Task: estimate the PBEsol result for BaInO2I (space group Cmcm, orthorhombic).
Answer: atomic volume 25 Å³ per atom

Task: estimate the r²SCAN result for ordered Hf0.8Zr0.2N (space group Immm, orthorhombic) (+1% isotropic strain within the (001) plane).
Answer: atomic volume 12 Å³ per atom

Task: estimate the PBEsol result for ordered HgBr0.5I0.5 (space group I4mm, tetragonal) (+1% isotropic strain within the (110) plane).
Answer: atomic volume 33 Å³ per atom

Q: What does PET-OMat-S (machine-learned potential) give for ordered Ba0.5Ca0.5MnO3 (space group P4/mmm, tetragonal) (remark: not the ground state)?
A: The atomic volume is 12 Å³ per atom.